Computed values

- Cs6K7(11-20) (P63/mmc): r2SCAN+rVV10 electron work function 2.12 eV
- Mn2Ni(102) (I4/mmm): DFT (r2SCAN) electron work function 4.04 eV
- In2Bi(11-20) (P63/mmc): DFT (PBEsol) electron work function 3.98 eV
- PrNb2Ir2(103) (I4/mmm): DFT (PBEsol) electron work function 3.58 eV
- Hg27PS26(110) (F-43m): DFT (r2SCAN) electron work function 5.84 eV
- La3SnN(210) (Pm-3m): DFT (r2SCAN) electron work function 2.62 eV
- Ho2CuS(111) (Cmcm): DFT (r2SCAN) electron work function 3.03 eV
- Sc2N(10-14) (R-3m): DFT (r2SCAN) electron work function 2.69 eV
- Fe4Ni3(221) (P-1): r2SCAN+rVV10 electron work function 4.99 eV
- B2 PdBe(211) (Pm-3m): DFT (r2SCAN) electron work function 4.62 eV
- Ti3IrN(130) (Cmcm): DFT (r2SCAN) electron work function 4.19 eV
- Ti6In2O(100) (C2/m): DFT (r2SCAN) electron work function 4.31 eV
- UFeZn2(110) (P21/m): DFT (r2SCAN) electron work function 4.24 eV
- WAl5(11-20) (P6322): DFT (r2SCAN) electron work function 4.25 eV
- Nb4CuSi(100) (P4/mcc): DFT (r2SCAN) electron work function 4.08 eV
- TaNiSi(112) (Pnma), spin polarisation off: DFT (r2SCAN) electron work function 4.66 eV
- TaPt6Al(112) (P4/mmm): DFT (r2SCAN) electron work function 5.39 eV
- RuBe3(100) (I4/mmm): DFT (r2SCAN) electron work function 4.48 eV
- ZrIr2 (Fd-3m), (331) surface: DFT (r2SCAN) electron work function 3.98 eV
- Zr2O(0001) (P-3m1): DFT (r2SCAN) electron work function 4.01 eV
- W2AlC(10-10) (P63/mmc): DFT (r2SCAN) electron work function 4.06 eV
- BaIrAs(201) (P213): r2SCAN+rVV10 electron work function 3.02 eV
- Al7Ti8SbN16(132) (P-1): DFT (r2SCAN) electron work function 2.73 eV
- Fe2Ni3(20-1) (C2/m): DFT (r2SCAN) electron work function 3.95 eV